[r2SCAN+U] GeMn2O6Zn [No. 146]: mean atoms-in-molecules (AIM) charge on Zn = 1.37 e, mean atoms-in-molecules (AIM) charge on Mn = 1.80 e, mean atoms-in-molecules (AIM) charge on Ge = 2.51 e, mean atoms-in-molecules (AIM) charge on O = -1.25 e
[r2SCAN+U] La2MgMnO6 [No. 12]: B/G ratio = 2.65, compressional wave velocity = 6.23 km s⁻¹, sound velocity v_T (shear mode) = 3.12 km s⁻¹, mean sound velocity v_m = 3.50 km s⁻¹, Debye temperature = 460 K, minimal lattice thermal conductivity (k_min) = 1.3 W m-1 K-1
[r2SCAN+U+rVV10] Rb2InCrI6 [I4/m]: DOS at E_F with SOC = 0.10 per eV per atom
[r2SCAN shifted to the HSE06 gap] LiMgO4Sb [No. 74]: E_onset (direct absorption, α = 1/μm) = 4.67 eV, calculated onset energy in excess of the band gap E_g = 0.23 eV, E_onset (direct absorption, α = 10/μm) = 5.64 eV, direct contribution to the absorption coefficient at 589 nm = 0.00 per μm, ideal solar cell efficiency η (thickness L = 0.5 μm, direct absorption) = 0.0 %
[r²SCAN] Ir2MoNi [No. 59]: atomic volume = 14 Å³/atom
[r²SCAN] Zn5Al [Cmmm]: mean atoms-in-molecules (AIM) charge on Zn = -0.15 e, mean atoms-in-molecules (AIM) charge on Al = 0.74 e
[r2SCAN+rVV10] Ac6MnGe2S14 [P3]: net spin moment = 0.2 Bohr magnetons per atom
[r2SCAN+rVV10] CaSb5Y4 [No. 71]: atomic volume = 30 Å³/atom